Computed values

[r2SCAN+rVV10] vacuum-separated ZrO₂ (110) slab containing 7 cation layers and constructed from the monoclinic structure (space group P21/c), bare (remark: not checked against measurements): mean bond length of O bound to 2 cations (at the face with the higher vacuum level) = 2.02 Å, mean Bader charge of O bound to 2 cations (at the face with the higher vacuum level) = -1.26 e, mean bond length of O bound to 3 cations (at the face with the higher vacuum level) = 2.18 Å, mean Bader charge of O bound to 3 cations (at the face with the higher vacuum level) = -1.34 e
[LAK on r2SCAN geometries] amorphous InGaZnO_x (In/Ga/Zn molar ratio 1/2/1), O atom (bonded to 2 Ga and 1 Zn; 3.58 Å from the defect) at an O vacancy (charge +2; the missing O was bonded to 2 In and 1 Ga; nearest metals Ga at 2.0 Å, In at 2.0 Å, In at 2.9 Å, In at 3.4 Å and Ga at 3.5 Å) (remark: such values missed their lab check; a learned potential made the glass; includes a lasting rearrangement of the glass): quadrupole coupling C_Q of ¹⁷O = 5.44 MHz
[PBE0-D3(BJ) on r2SCAN+rVV10 geometries] methylated silica glass (SiCOH) with equal numbers of methyl groups and Si atoms (simulation cell Si₂₂C₂₂O₃₃H₆₆), one CO molecule, at one cell's lowest site, centred 2.31 Å from the nearest atom of the undisturbed glass, closest contact O to H 2.62 Å (remark: not checked against measurements; the glass is a bond-switching model): solution energy (from the free gas, negative if bound) = -0.22 eV
[r2SCAN + T-matrix and Boltzmann transport] 3C-SiC, substitutional Ru on the Si site (Ru_Si), neutral, 1e20 defects/cm³ (remark: this method missed its lab check; may not be converged in the phonon mesh): reduction of the lattice thermal conductivity at 300 K = 56 %, added thermal resistivity at 300 K = 2.5 m K/kW
[r2SCAN on r2SCAN+rVV10 geometries] amorphous SiO2 with 4.1 OH per nm², O atom (in C2H6HfO2; bonded to C and Hf; accepting an H bond from O; one of 2 alike) of the adsorbed product of the step O-H* + O-Hf(OMe)3* → (O)2Hf(OMe)2* + MeOH (earlier: Hf(OMe)4 monomer binds at O-H and loses OMe as MeOH), coverage 0.69 per nm² (remark: one small patch, and a learned potential made the glass; the surface is metastable, as it has a lower form; the product may have lower forms): Bader charge of O (ground state) = -1.24 e, Bader charge of O (with the core hole, counting its charge) = -0.71 e, adsorbate's gain of Bader electrons with the core hole (which overstates the charge transfer) = 0.19
[r2SCAN+rVV10//rev-vdW-DF2] Al(CH₃)₂BrCl(ads) → Al(CH₃)BrCl(ads) + CH₃(ads) on γ-TiAl(110) with Al termination (remark: this method puts whole depositions too far uphill; the slab's lower magnetic state isn't used): reaction energy (each species adsorbed separately) = -0.26 eV
[GGA-PBEsol] rutile polymorph of TiO₂, (100) film clamped to the lattice of MoO2, space group C2 (remark: not checked against measurements): calculated band gap = 2.13 eV
[r2SCAN+rVV10//rev-vdW-DF2] C₂H₂(ads) on PtSi(011) (b < a < c setting) with outermost Si layer (remark: the same calculation in rev-vdW-DF2 missed its lab check on binding energies): harmonic free energy of adsorption at 10 Pa (200 °C) = -1.33 eV, harmonic free energy of adsorption at 10 Pa (300 °C) = -1.08 eV, harmonic free energy of adsorption at 10 Pa (400 °C) = -0.83 eV